Simulation summary

According to r²SCAN+D3(BJ), the (11-20) surface of ZnGaAsS [R3m] (5.9 Å film) has a computed minimum direct band gap of 1.554 eV.
At the HSE06 level, orthorhombic Pb3S2Se(100) [Immm] (slab thickness = 4.2 Å) shows a computed minimum direct band gap of 2.462 eV.
According to r²SCAN+SOC, the (111) surface of Ra2Sn [Fm-3m] (4.9 Å film) has a computed minimum direct band gap of 0.727 eV.
According to HSE12, monoclinic LaTl5Te4(100) [C2/m] (slab thickness = 9.9 Å) has a computed minimum direct band gap of 2.088 eV.
According to PBEsol, a (100) film of Na3H2I (about 9 Å thick (on the ordered crystal's own axes), with Ag for the outermost Na) has a computed minimum direct band gap of 2.307 eV.
At the HSEsol level, RhAsP [P21/c] shows a computed minimum direct band gap of 0.988 eV.
According to HISS+SOC, the (11-20) surface of Ca2AuO2Br [R-3m] (3.8 Å film) has a computed minimum direct band gap of 3.763 eV.
At the HSE06 level, monoclinic K4ThO4(010) [C2/m] (slab thickness = 3.7 Å) shows a computed minimum direct band gap of 2.111 eV.
According to SOGGA, Pb4S2SeTe [R-3m] has a computed minimum direct band gap of 0.386 eV.
According to HSE06, tetragonal ordered Sr0.5Ca0.5TiO3 [I-42m] has a computed minimum direct band gap of 3.605 eV.
According to r2SCAN, orthorhombic MgHf2O5(001) [Cmcm] (slab thickness = 15.5 Å) has a computed minimum direct band gap of 4.426 eV.
According to LAK, trigonal Ge3SeTe2(11-20) [P3m1] (slab thickness = 4.1 Å) has a computed minimum direct band gap of 1.149 eV.
At the HSEsol level, a 2D sheet of trigonal Sn2PtSe6 [P-31m] (layer number N = 1) shows a computed minimum direct band gap of 2.196 eV.
According to N12-SX, orthorhombic CuBSe2(010) [Pna21] (slab thickness = 11.0 Å) has a computed minimum direct band gap of 2.789 eV.
At the HSEsol level, triclinic AuGaBrI3 [P1] shows a computed minimum direct band gap of 2.883 eV and a direction-averaged hole mass mh (harmonic mean) of 0.656 m₀.
According to r2SCAN, the (100) surface of Rb2NiSb2 [Cmcm] (14.7 Å film) has a computed minimum direct band gap of 0.289 eV.